Computed values

4H-silicon carbide, Fe substituting for C (Fe_{C}), 4H host, 1×10²⁰ cm⁻³ of Fe shifted off k-type C sites, each with q = +2 and 2 unpaired e⁻, scattering by free electrons and holes ignored, orientation-averaged by HSE06 (partly with r²SCAN force constants) + T-matrix and Boltzmann transport (remark: the same calculation in r2SCAN missed its lab check on dopants that give free carriers; the defect's scattering is probably a little low; leaves out scattering by the defect's spin or reorientation; may not be converged in the phonon mesh; from a small supercell, whose images affect the defect strongly) -> κ_ph at T = 200 K 274 W/mK, κ_ph at T = 400 K 122 W/mK, κ_ph at T = 600 K 84.9 W/mK
ZnInGaO4 (space group R3m), Hf on Zn's site, ordered model, charge +2, no free-carrier scattering, 1e20 defects/cm³, averaged over directions by r²SCAN + T-matrix and Boltzmann transport (remark: this method missed its lab check on dopants that give free carriers; the defect's scattering is probably a little low; the real, disordered material conducts heat much less well) -> κ_ph at T = 200 K 30.7 W/mK, κ_ph at T = 400 K 14.3 W/mK, κ_ph at T = 600 K 9.55 W/mK
C (space group Fd-3m), S on C's site, charge +1, 1 unpaired electron, no free-carrier scattering, 1e20 defects/cm³ by HSE06 (partly with r²SCAN force constants) + T-matrix and Boltzmann transport (remark: the same calculation in r2SCAN missed its lab check on dopants that give free carriers; leaves out scattering by the defect's spin or reorientation; from a small supercell, whose images affect the defect strongly; the force constants are rough) -> κ_ph at T = 200 K 1250 W/mK, κ_ph at T = 400 K 524 W/mK, κ_ph at T = 600 K 437 W/mK
diamond cubic Si (space group Fd-3m), Ta on Si's site, charge -1, 2 unpaired electrons, no free-carrier scattering, 1e20 defects/cm³ by r²SCAN + T-matrix and Boltzmann transport (remark: this method missed its lab check on dopants that give free carriers; leaves out scattering by the defect's spin or reorientation) -> κ_ph at T = 200 K 69.6 W/mK, κ_ph at T = 400 K 44.3 W/mK, κ_ph at T = 600 K 33.4 W/mK
wurtzite AlN (space group P63mc), B on N's site, charge +4, B relaxed off the site, like an interstitial beside a vacancy, no free-carrier scattering, 1e20 defects/cm³, averaged over directions by HSE06 (partly with r²SCAN force constants) + T-matrix and Boltzmann transport (remark: the same calculation in r2SCAN missed its lab check on dopants that give free carriers; the defect's scattering is probably a little low) -> κ_ph at T = 200 K 184 W/mK, κ_ph at T = 400 K 93.9 W/mK, κ_ph at T = 600 K 68.3 W/mK
wurtzite ZnO (space group P63mc), interstitial Li, charge +1, no free-carrier scattering, 1e20 defects/cm³, averaged over directions by PBEsol (partly with r²SCAN force constants) + T-matrix and Boltzmann transport (remark: the same calculation in r2SCAN missed its lab check on dopants that give free carriers; the defect's scattering is probably a little low) -> κ_ph at T = 200 K 56.5 W/mK, κ_ph at T = 400 K 26.4 W/mK, κ_ph at T = 600 K 16.5 W/mK
cubic boron arsenide, interstitial Ta atom (Taᵢ), charge state +1, free-carrier scattering neglected, defect concentration 1 × 10²⁰ cm⁻³ by r²SCAN + T-matrix and Boltzmann transport (remark: this method missed its lab check on dopants that give free carriers) -> κ_ph at T = 200 K 82.0 W/mK, κ_ph at T = 400 K 56.8 W/mK, κ_ph at T = 600 K 47.1 W/mK
BN (space group F-43m), Fe on B's site, charge +1, no free-carrier scattering, 1e20 defects/cm³ by HSE06 (partly with r²SCAN force constants) + T-matrix and Boltzmann transport (remark: the same calculation in r2SCAN missed its lab check on dopants that give free carriers; the defect's scattering is probably a little low; from a small supercell, whose images affect the defect strongly) -> κ_ph at T = 200 K 631 W/mK, κ_ph at T = 400 K 343 W/mK, κ_ph at T = 600 K 289 W/mK